Relaxed structures from a DFT study of SiMe4 adsorbed on GaN(0001), with OH on three in four of the top Ga atoms and H2O on the rest

They can include metastable forms and reference structures, such as a clean host or a free molecule. Learned potentials proposed many of the starting structures, and made any amorphous part.

A slab (C4Ga48H36N48O12Si), relaxed in r2SCAN+rVV10 with the first 57 atoms held:
149
Lattice="11.0056 0 0 -5.5028 9.5311 0 0 0 33" pbc="T T F"
H 1.828 0.011 5
H -0.904 1.588 5.001
H 1.827 3.166 5.001
H 7.331 3.188 5
H 4.599 4.765 5.001
H 7.33 6.343 5
H 1.828 6.365 5.001
H -0.904 7.942 5.001
H 1.827 9.52 5.001
N 7.339 0.003 6.021
N 4.586 1.588 5.954
N 10.085 1.588 6.021
N 1.836 3.18 6.021
N 7.339 3.174 6.02
N -0.917 4.766 5.954
N 4.582 4.765 6.021
N -3.667 6.357 6.02
N 1.836 6.351 6.021
N -0.921 7.942 6.021
N 4.586 7.942 5.954
N -3.667 9.528 6.02
Ga 3.708 0.068 6.604
Ga 0.917 1.588 6.64
Ga 6.341 1.589 6.604
Ga 3.708 3.109 6.604
Ga -1.795 3.245 6.604
Ga 0.839 4.766 6.604
Ga 6.42 4.765 6.64
Ga -1.795 6.286 6.604
Ga 3.708 6.422 6.604
Ga 0.917 7.942 6.64
Ga 6.342 7.943 6.604
Ga 3.708 9.463 6.603
N 3.668 0 8.56
N 9.171 0 8.56
N 0.917 1.589 8.56
N 6.42 1.589 8.56
N -1.834 3.177 8.56
N 3.668 3.177 8.56
N 0.917 4.766 8.56
N 6.42 4.766 8.56
N -1.834 6.354 8.56
N 3.668 6.354 8.56
N -4.586 7.943 8.56
N 0.917 7.943 8.56
Ga 1.834 0 9.198
Ga 7.337 0 9.198
Ga -0.917 1.589 9.198
Ga 4.586 1.589 9.198
Ga 1.834 3.177 9.198
Ga 7.337 3.177 9.198
Ga -0.917 4.766 9.198
Ga 4.586 4.766 9.198
Ga -3.668 6.354 9.198
Ga 1.834 6.354 9.198
Ga -0.917 7.943 9.198
Ga 4.586 7.943 9.198
N -0.913 1.601 11.132
N 1.835 3.173 11.143
N 7.336 3.164 11.145
N -0.917 4.775 11.141
N 4.586 4.77 11.143
N 7.338 6.34 11.134
N 1.828 6.357 11.141
N -0.912 7.941 11.144
N 4.585 7.956 11.135
N -3.667 9.524 11.129
N 4.59 1.591 11.155
N 1.823 9.53 11.152
Ga 9.167 0.021 11.772
Ga 0.919 1.575 11.776
Ga 6.419 1.585 11.83
Ga -1.83 3.19 11.791
Ga 3.67 3.178 11.785
Ga 0.913 4.766 11.786
Ga 6.427 4.752 11.784
Ga -1.838 6.358 11.803
Ga 3.664 6.369 11.764
Ga -4.58 7.932 11.768
Ga 0.914 7.939 11.817
Ga -1.835 9.527 11.788
N 9.177 0.041 13.707
N 0.931 1.565 13.706
N -1.825 3.202 13.724
N 6.419 4.734 13.719
N 0.92 4.756 13.731
N -1.855 6.359 13.746
N 3.675 6.389 13.709
N 6.422 7.92 13.7
N -1.844 9.526 13.719
N 6.413 1.576 13.81
N 3.668 3.199 13.752
N 0.916 7.924 13.769
Ga 1.82 3.164 14.3
Ga 4.595 4.793 14.282
Ga 4.597 7.982 14.267
Ga -0.899 1.623 14.361
Ga 4.555 1.577 14.39
Ga 7.363 3.17 14.408
Ga -0.916 4.781 14.403
Ga 1.847 6.337 14.387
Ga 7.317 6.339 14.383
Ga -0.936 7.945 14.399
Ga -3.669 9.507 14.372
Ga 1.856 9.507 14.409
O 4.175 1.633 16.197
O -0.622 1.795 16.17
O 1.848 2.855 16.218
O 7.71 3.353 16.209
O -0.685 5.079 16.199
O 4.587 5.074 16.198
O 2.188 6.105 16.185
O 6.971 6.229 16.202
O -1.014 8.178 16.216
O 4.664 8.232 16.189
O -3.961 9.365 16.193
O 2.246 9.378 16.206
H 2.659 2.274 16.399
H 0.996 2.377 16.444
H 3.71 5.534 16.417
H 5.397 5.644 16.398
H 5.522 8.742 16.387
H 3.841 8.753 16.428
H 7.401 5.415 16.514
H 4.257 0.742 16.574
H 9.582 2.142 16.585
H 1.441 5.665 16.618
H -0.95 7.314 16.648
H -3.324 8.739 16.57
H -1.278 4.528 16.723
H 1.565 8.896 16.69
H 7.043 2.99 16.805
H 5.337 2.904 17.814
H 2.6 4.247 18.284
H 2.913 1.256 18.688
C 5.636 3.109 18.846
H 6.138 4.079 18.886
H 6.346 2.341 19.165
C 2.928 4.443 19.308
H 3.41 5.424 19.323
C 3.236 1.431 19.717
Si 4.083 3.092 19.897
H 2.035 4.503 19.935
H 3.901 0.61 19.998
H 2.349 1.368 20.353
C 4.529 3.38 21.693
H 5.028 4.343 21.828
H 5.204 2.605 22.065
H 3.64 3.377 22.328

A slab (C4Ga48H36N48O12Si), relaxed in r2SCAN+rVV10 with the first 57 atoms held:
149
Lattice="11.0056 0 0 -5.5028 9.5311 0 0 0 33" pbc="T T F"
H 1.828 0.011 5
H -0.904 1.588 5.001
H 1.827 3.166 5.001
H 7.331 3.188 5
H 4.599 4.765 5.001
H 7.33 6.343 5
H 1.828 6.365 5.001
H -0.904 7.942 5.001
H 1.827 9.52 5.001
N 7.339 0.003 6.021
N 4.586 1.588 5.954
N 10.085 1.588 6.021
N 1.836 3.18 6.021
N 7.339 3.174 6.02
N -0.917 4.766 5.954
N 4.582 4.765 6.021
N -3.667 6.357 6.02
N 1.836 6.351 6.021
N -0.921 7.942 6.021
N 4.586 7.942 5.954
N -3.667 9.528 6.02
Ga 3.708 0.068 6.604
Ga 0.917 1.588 6.64
Ga 6.341 1.589 6.604
Ga 3.708 3.109 6.604
Ga -1.795 3.245 6.604
Ga 0.839 4.766 6.604
Ga 6.42 4.765 6.64
Ga -1.795 6.286 6.604
Ga 3.708 6.422 6.604
Ga 0.917 7.942 6.64
Ga 6.342 7.943 6.604
Ga 3.708 9.463 6.603
N 3.668 0 8.56
N 9.171 0 8.56
N 0.917 1.589 8.56
N 6.42 1.589 8.56
N -1.834 3.177 8.56
N 3.668 3.177 8.56
N 0.917 4.766 8.56
N 6.42 4.766 8.56
N -1.834 6.354 8.56
N 3.668 6.354 8.56
N -4.586 7.943 8.56
N 0.917 7.943 8.56
Ga 1.834 0 9.198
Ga 7.337 0 9.198
Ga -0.917 1.589 9.198
Ga 4.586 1.589 9.198
Ga 1.834 3.177 9.198
Ga 7.337 3.177 9.198
Ga -0.917 4.766 9.198
Ga 4.586 4.766 9.198
Ga -3.668 6.354 9.198
Ga 1.834 6.354 9.198
Ga -0.917 7.943 9.198
Ga 4.586 7.943 9.198
N -0.912 1.601 11.133
N 1.836 3.173 11.143
N 7.336 3.164 11.145
N -0.917 4.774 11.142
N 4.585 4.77 11.142
N 7.338 6.341 11.133
N 1.828 6.356 11.141
N -0.913 7.941 11.144
N 4.585 7.955 11.136
N -3.666 9.525 11.13
N 4.59 1.591 11.154
N 1.824 9.528 11.151
Ga 9.168 0.021 11.773
Ga 0.919 1.575 11.779
Ga 6.418 1.584 11.827
Ga -1.831 3.19 11.792
Ga 3.67 3.178 11.786
Ga 0.913 4.764 11.788
Ga 6.426 4.754 11.781
Ga -1.838 6.357 11.803
Ga 3.664 6.369 11.764
Ga -4.579 7.932 11.767
Ga 0.913 7.937 11.815
Ga -1.835 9.528 11.79
N 9.179 0.041 13.709
N 0.931 1.566 13.71
N -1.828 3.201 13.727
N 6.418 4.737 13.714
N 0.921 4.754 13.735
N -1.854 6.358 13.747
N 3.674 6.389 13.709
N 6.423 7.92 13.699
N -1.843 9.528 13.723
N 6.414 1.573 13.805
N 3.67 3.197 13.752
N 0.915 7.92 13.765
Ga 1.824 3.162 14.306
Ga 4.595 4.793 14.282
Ga 4.598 7.982 14.268
Ga -0.9 1.624 14.366
Ga 4.559 1.578 14.395
Ga 7.357 3.17 14.399
Ga -0.917 4.78 14.404
Ga 1.847 6.336 14.389
Ga 7.317 6.339 14.383
Ga -0.936 7.944 14.398
Ga -3.669 9.507 14.373
Ga 1.855 9.503 14.401
O 4.214 1.648 16.209
O -0.599 1.789 16.171
O 1.874 2.864 16.226
O 7.659 3.357 16.207
O -0.696 5.072 16.202
O 4.584 5.071 16.197
O 2.179 6.099 16.19
O 6.972 6.227 16.2
O -1.007 8.175 16.216
O 4.68 8.224 16.19
O 2.237 9.346 16.197
O -3.953 9.358 16.195
H 2.696 2.302 16.413
H 3.704 5.524 16.417
H 5.389 5.645 16.402
H 3.86 8.741 16.436
H 5.542 8.734 16.386
H 1.036 2.371 16.458
H 7.385 5.401 16.507
H 4.269 0.754 16.582
H 9.615 2.097 16.632
H 1.437 5.636 16.606
H -3.312 8.733 16.566
H -1.272 4.502 16.724
H -0.954 7.312 16.652
H 1.567 8.834 16.666
H 6.973 2.983 16.773
H 5.291 2.95 18.018
H 8.193 1.265 18.058
H -0.007 9.498 18.482
C 5.624 3.194 19.031
H 6.232 4.102 18.99
C 8.255 1.603 19.095
H 8.803 2.549 19.121
C 5.595 0.182 19.55
H 8.848 0.864 19.641
H 4.72 3.436 19.598
Si 6.543 1.773 19.839
H 4.586 0.234 19.966
H 0.596 8.86 20.012
C 6.692 2.099 21.677
H 7.238 3.025 21.872
H 5.71 2.191 22.145
H 7.225 1.29 22.182

A slab (C4Ga48H36N48O12Si), relaxed in r2SCAN+rVV10 with the first 57 atoms held:
149
Lattice="11.0056 0 0 -5.5028 9.5311 0 0 0 33" pbc="T T F"
H 1.828 0.011 5
H -0.904 1.588 5.001
H 1.827 3.166 5.001
H 7.331 3.188 5
H 4.599 4.765 5.001
H 7.33 6.343 5
H 1.828 6.365 5.001
H -0.904 7.942 5.001
H 1.827 9.52 5.001
N 7.339 0.003 6.021
N 4.586 1.588 5.954
N 10.085 1.588 6.021
N 1.836 3.18 6.021
N 7.339 3.174 6.02
N -0.917 4.766 5.954
N 4.582 4.765 6.021
N -3.667 6.357 6.02
N 1.836 6.351 6.021
N -0.921 7.942 6.021
N 4.586 7.942 5.954
N -3.667 9.528 6.02
Ga 3.708 0.068 6.604
Ga 0.917 1.588 6.64
Ga 6.341 1.589 6.604
Ga 3.708 3.109 6.604
Ga -1.795 3.245 6.604
Ga 0.839 4.766 6.604
Ga 6.42 4.765 6.64
Ga -1.795 6.286 6.604
Ga 3.708 6.422 6.604
Ga 0.917 7.942 6.64
Ga 6.342 7.943 6.604
Ga 3.708 9.463 6.603
N 3.668 0 8.56
N 9.171 0 8.56
N 0.917 1.589 8.56
N 6.42 1.589 8.56
N -1.834 3.177 8.56
N 3.668 3.177 8.56
N 0.917 4.766 8.56
N 6.42 4.766 8.56
N -1.834 6.354 8.56
N 3.668 6.354 8.56
N -4.586 7.943 8.56
N 0.917 7.943 8.56
Ga 1.834 0 9.198
Ga 7.337 0 9.198
Ga -0.917 1.589 9.198
Ga 4.586 1.589 9.198
Ga 1.834 3.177 9.198
Ga 7.337 3.177 9.198
Ga -0.917 4.766 9.198
Ga 4.586 4.766 9.198
Ga -3.668 6.354 9.198
Ga 1.834 6.354 9.198
Ga -0.917 7.943 9.198
Ga 4.586 7.943 9.198
N -0.912 1.601 11.132
N 1.836 3.173 11.143
N 7.337 3.163 11.145
N -0.916 4.774 11.141
N 4.586 4.77 11.142
N 7.338 6.34 11.132
N 1.828 6.357 11.143
N -0.912 7.941 11.145
N 4.585 7.955 11.135
N -3.667 9.525 11.129
N 4.59 1.592 11.154
N 1.823 9.528 11.152
Ga 9.168 0.021 11.772
Ga 0.919 1.576 11.778
Ga 6.419 1.583 11.828
Ga -1.831 3.189 11.792
Ga 3.67 3.178 11.785
Ga 0.913 4.765 11.787
Ga 6.427 4.752 11.783
Ga -1.838 6.356 11.8
Ga 3.664 6.369 11.765
Ga -4.579 7.931 11.767
Ga 0.914 7.939 11.82
Ga -1.836 9.527 11.786
N 9.179 0.039 13.706
N 0.932 1.566 13.709
N -1.827 3.2 13.726
N 6.42 4.734 13.717
N 0.921 4.756 13.734
N -1.855 6.356 13.742
N 3.676 6.388 13.711
N 6.425 7.919 13.699
N -1.844 9.528 13.716
N 6.414 1.573 13.806
N 3.669 3.198 13.752
N 0.916 7.924 13.776
Ga 1.822 3.163 14.304
Ga 4.597 4.792 14.283
Ga 4.6 7.981 14.268
Ga -0.899 1.621 14.363
Ga 4.557 1.577 14.388
Ga 7.361 3.168 14.404
Ga -0.917 4.78 14.402
Ga 1.848 6.336 14.392
Ga 7.319 6.338 14.383
Ga -0.941 7.944 14.392
Ga -3.668 9.507 14.371
Ga 1.859 9.508 14.411
O 4.195 1.628 16.199
O -0.619 1.801 16.17
O 1.863 2.866 16.226
O 7.673 3.338 16.212
O -0.701 5.083 16.199
O 4.587 5.063 16.2
O 2.19 6.094 16.189
O 6.967 6.231 16.199
O -1.067 8.166 16.207
O 4.676 8.233 16.187
O -3.951 9.364 16.194
O 2.282 9.4 16.201
H 2.677 2.294 16.41
H 3.707 5.52 16.416
H 5.394 5.637 16.401
H 5.539 8.739 16.383
H 3.857 8.763 16.423
H 1.02 2.381 16.459
H 7.399 5.422 16.522
H 4.238 0.725 16.552
H 9.573 2.108 16.595
H 1.443 5.647 16.614
H -0.986 7.304 16.641
H -3.314 8.732 16.558
H -1.263 4.502 16.723
H 1.61 8.966 16.739
H 6.99 2.958 16.777
H 5.297 2.875 17.983
H 0.02 9.173 18.17
H 2.912 1.059 18.653
C 5.649 2.887 19.019
H 6.741 2.945 19.033
C 0.377 9.368 19.185
H 1.463 9.488 19.155
H 5.266 3.8 19.483
C 3.189 1.193 19.702
H 0.157 8.476 19.779
Si 5.044 1.352 19.909
H 2.67 2.082 20.069
H 2.802 0.333 20.254
C 5.469 1.481 21.729
H 6.547 1.571 21.878
H 4.998 2.355 22.185
H 5.132 0.599 22.279

A slab (C4Ga48H36N48O12Si), relaxed in r2SCAN+rVV10 with the first 57 atoms held:
149
Lattice="11.0056 0 0 -5.5028 9.5311 0 0 0 33" pbc="T T F"
H 1.828 0.011 5
H -0.904 1.588 5.001
H 1.827 3.166 5.001
H 7.331 3.188 5
H 4.599 4.765 5.001
H 7.33 6.343 5
H 1.828 6.365 5.001
H -0.904 7.942 5.001
H 1.827 9.52 5.001
N 7.339 0.003 6.021
N 4.586 1.588 5.954
N 10.085 1.588 6.021
N 1.836 3.18 6.021
N 7.339 3.174 6.02
N -0.917 4.766 5.954
N 4.582 4.765 6.021
N -3.667 6.357 6.02
N 1.836 6.351 6.021
N -0.921 7.942 6.021
N 4.586 7.942 5.954
N -3.667 9.528 6.02
Ga 3.708 0.068 6.604
Ga 0.917 1.588 6.64
Ga 6.341 1.589 6.604
Ga 3.708 3.109 6.604
Ga -1.795 3.245 6.604
Ga 0.839 4.766 6.604
Ga 6.42 4.765 6.64
Ga -1.795 6.286 6.604
Ga 3.708 6.422 6.604
Ga 0.917 7.942 6.64
Ga 6.342 7.943 6.604
Ga 3.708 9.463 6.603
N 3.668 0 8.56
N 9.171 0 8.56
N 0.917 1.589 8.56
N 6.42 1.589 8.56
N -1.834 3.177 8.56
N 3.668 3.177 8.56
N 0.917 4.766 8.56
N 6.42 4.766 8.56
N -1.834 6.354 8.56
N 3.668 6.354 8.56
N -4.586 7.943 8.56
N 0.917 7.943 8.56
Ga 1.834 0 9.198
Ga 7.337 0 9.198
Ga -0.917 1.589 9.198
Ga 4.586 1.589 9.198
Ga 1.834 3.177 9.198
Ga 7.337 3.177 9.198
Ga -0.917 4.766 9.198
Ga 4.586 4.766 9.198
Ga -3.668 6.354 9.198
Ga 1.834 6.354 9.198
Ga -0.917 7.943 9.198
Ga 4.586 7.943 9.198
N -0.914 1.603 11.135
N 1.836 3.171 11.143
N 7.337 3.163 11.143
N -0.917 4.774 11.144
N 4.585 4.77 11.14
N 7.341 6.342 11.133
N 1.828 6.356 11.141
N -0.913 7.941 11.146
N 4.586 7.955 11.136
N -3.668 9.526 11.131
N 1.826 9.526 11.148
N 4.589 1.59 11.152
Ga 9.169 0.021 11.773
Ga 0.918 1.576 11.781
Ga 6.418 1.58 11.819
Ga -1.833 3.192 11.797
Ga 3.672 3.178 11.783
Ga 0.914 4.763 11.788
Ga 6.426 4.754 11.777
Ga -1.835 6.357 11.807
Ga 3.664 6.368 11.764
Ga -4.578 7.931 11.768
Ga 0.914 7.938 11.816
Ga -1.836 9.528 11.79
N 9.181 0.04 13.708
N 0.928 1.567 13.715
N -1.835 3.205 13.737
N 3.673 3.196 13.749
N 6.417 4.737 13.706
N 0.923 4.75 13.734
N 3.676 6.388 13.709
N 6.426 7.918 13.702
N -1.845 9.53 13.723
N 6.412 1.563 13.788
N -1.85 6.36 13.754
N 0.918 7.921 13.768
Ga 1.828 3.16 14.305
Ga 4.598 4.792 14.281
Ga 4.599 7.98 14.266
Ga -0.904 1.625 14.369
Ga 4.564 1.577 14.388
Ga 7.343 3.164 14.393
Ga -0.916 4.781 14.412
Ga 1.848 6.335 14.388
Ga 7.319 6.333 14.381
Ga -0.933 7.948 14.4
Ga -3.669 9.507 14.373
Ga 1.858 9.505 14.404
O 4.251 1.664 16.21
O -0.617 1.828 16.172
O 1.929 2.85 16.225
O 7.503 3.293 16.216
O -0.702 5.131 16.199
O 4.581 5.065 16.198
O 2.187 6.116 16.187
O 6.967 6.199 16.195
O -0.999 8.221 16.212
O 4.675 8.226 16.189
O -3.953 9.368 16.197
O 2.258 9.385 16.201
H 2.781 2.309 16.395
H 3.707 5.53 16.414
H 5.395 5.633 16.396
H 3.851 8.744 16.43
H 5.534 8.735 16.388
H 1.125 2.332 16.486
H 7.374 5.367 16.495
H 4.305 0.767 16.581
H 9.567 2.015 16.646
H 1.425 5.685 16.603
H -3.294 8.771 16.582
H 6.798 2.823 16.679
H -0.949 7.378 16.685
H 1.576 8.909 16.69
H -0.942 4.391 16.767
H -2.484 6.697 18.109
H 8.847 3.473 18.189
H 6.276 4.763 18.799
H -0.644 3.82 19.062
C -2.105 6.688 19.134
H -1.02 6.815 19.101
C -1.718 3.647 19.176
H -2.525 7.558 19.646
H 9.164 2.726 19.751
C 6.574 4.843 19.848
Si -2.582 5.096 19.996
H 6.017 5.675 20.286
H 6.252 3.928 20.351
C -2.086 5.186 21.8
H -1.008 5.326 21.907
H -2.356 4.272 22.333
H -2.578 6.021 22.305
